DFT results

monoclinic hafnia (P2₁/c), Sr_Hf–Liᵢ complex, charge 0, spin 1/2, about C1 symmetry, nucleus: Hf with 7 O at 1.96 to 2.26 Å, 2.26 Å from the atom with the most spin by HSE06 (remark: this charge is never the stable one; the isotropic part lacks core polarization) → isotropic ¹⁷⁷Hf hyperfine coupling a -19.6 MHz, axial ¹⁷⁷Hf hyperfine coupling b (A∥ = a + 2b) -0.88 MHz